Computed values

Crystal, Case, Theory, Remark, Activation energy Ea (reference: reactants adsorbed separately) [eV]
the reaction cyclo[C(CH3)CH(O)CHCCH]* + O* → cyclo[C(CH3)CCCHCH(O)]* + OH* on Ir(100), -, rev-vdW-DF2, this method missed its lab check, 1.32
MoBr4* + Al* → MoBr3* + AlBr* on Mo(110) (14.3 Al/nm² precoverage), 1.12 nm² cell, r2SCAN+rVV10//rev-vdW-DF2, the same calculation in rev-vdW-DF2 missed its lab check on clean surfaces' barriers; it may split as it lands, 0.65
the reaction Rh(CH2CHCH2)(CO)2* + O* → Rh(CH2CHCH)(CO)2* + OH* on Rh(100), -, rev-vdW-DF2, this method missed its lab check, 0.84
RuCl2(CO)3* + H* -> RuCl(CO)3* + HCl* on Al/Ru-terminated RuAl (110), -, rev-vdW-DF2, "this method missed its lab check; the barrier may be too low, as DFT didn't follow the whole path; the saddle is mainly another motion than the bond's breaking", 1.53
reaction Ru(cymene)(chd)* + O* → Ru(cymene)* + cyclo[CH(O)CH2CH2CHCHCH]* on Ru(10-11), "chd: 1,3-cyclohexadiene, cymene: p-cymene", r2SCAN+rVV10//rev-vdW-DF2, "the same calculation in rev-vdW-DF2 missed its lab check; the path may rise further; a much lower path may exist; only an estimate, as no saddle converged", 2.02